DFT results

Calculations on ScAgO in #129 with r2SCAN yield a N(E) within ~0.2 eV of E_F of 0.211 states/eV per atom, a G_H of 31.92 GPa, a Young's modulus E in the Hill approximation of 85.16 GPa, a C11 of 139.2 GPa, a C12 of 86.80 GPa and a C13 of 56.65 GPa.
Calculations on CsCl-type PdAl with SG4 yield a N(E) within ~0.2 eV of E_F of 0.318 states/eV per atom and an average Fermi velocity of 10.37 10⁵ m/s.
Calculations on HfLi₂ in #191 with rSCAN yield a N(E) within ~0.2 eV of E_F of 0.626 states/eV per atom and an average Fermi velocity of 3.901 10⁵ m/s.
With r2SCAN+SOC, we obtain for BaSrGa2Al2 in P4mm (remark: doubtful) a N(E) within ~0.2 eV of E_F of 0.154 states/eV per atom.
Calculations on TiRu2Al3 in P4/mmm (on the lattice of TiCo2Al3) with HISS yield a N(E) within ~0.2 eV of E_F of 0.406 states/eV per atom.
With LDA, we obtain for MgScPtCu in #216 a N(E) within ~0.2 eV of E_F of 0.567 states/eV per atom and an average Fermi velocity of 6.117 10⁵ m/s.
Calculations on vanadium(IV) sulfide in #160 (uniaxially strained by -1.2% along [11̄00]) with r2SCAN+rVV10 yield a N(E) within ~0.2 eV of E_F of 0.210 states/eV per atom, an average Fermi velocity of 1.471 10⁵ m/s, a spin polarisation near the Fermi level of -72.05 %, a maximum local spin moment of 0.955 Bohr magnetons, a ΔE vs. the undeformed cell of 1.314 meV per atom and an applied uniaxial stress (σ > 0 for tension) of -1.995 GPa.
With PBEsol, we obtain for NiB in I41/amd a N(E) within ~0.2 eV of E_F of 0.575 states/eV per atom, a G_H of 114.5 GPa, a Young's modulus E in the Hill approximation of 302.4 GPa, a relative total energy (Cmcm phase taken as zero) of 14.71 meV per atom, a ν_VRH of 0.321 and a polycrystalline longitudinal elastic wave velocity v_l of 7.689 km/s.
With HSE06, we obtain for YNiAs in #194 a N(E) within ~0.2 eV of E_F of 0.277 states/eV per atom, a G_H of 57.23 GPa, a Young's modulus E in the Hill approximation of 147.6 GPa, a ν_VRH of 0.289, a polycrystalline longitudinal elastic wave velocity v_l of 5.301 km/s and a transverse wave speed c_T in a polycrystalline solid of 2.888 km/s.
With r2SCAN+SOC, we obtain for Ba₂Al₃Si in #187 a N(E) within ~0.2 eV of E_F of 0.591 states/eV per atom.
With r2SCAN, we obtain for BaPt₃B₂ in #191 a N(E) within ~0.2 eV of E_F of 0.436 states/eV per atom, an orientationally averaged unscreened plasma frequency of 4.907 eV, an ω_p (basal plane) of 3.741 eV, an intraband plasma energy for polarisation parallel to the c axis of 6.652 eV, a (ρλ)_avg over directions of 14.52 10⁻¹⁶ Ω m² and a ρλ perpendicular to the c-axis of 20.74 10⁻¹⁶ Ω m².
With r2SCAN+D3(BJ), we obtain for MoVS₄ in #10 a N(E) within ~0.2 eV of E_F of 0.554 states/eV per atom.
With r2SCAN-L, we obtain for CaLu₃ in #187 a N(E) within ~0.2 eV of E_F of 1.615 states/eV per atom and an average Fermi velocity of 1.381 10⁵ m/s.
With HSE06, we obtain for Ge₂SiC in #25 (ε_biax = +1.5% in the (001) plane) a N(E) within ~0.2 eV of E_F of 0.183 states/eV per atom and an average Fermi velocity of 9.759 10⁵ m/s.
Calculations on ZrV₂N in #129 with HSE06 yield a N(E) within ~0.2 eV of E_F of 0.606 states/eV per atom.
Calculations on C15 NbCo₂ in #227 (uniaxially strained by +2% along [111]) with HSE06 yield a N(E) within ~0.2 eV of E_F of 0.907 states/eV per atom, a ΔE vs. the undeformed cell of 3.754 meV per atom and an applied uniaxial stress (σ > 0 for tension) of 5.044 GPa.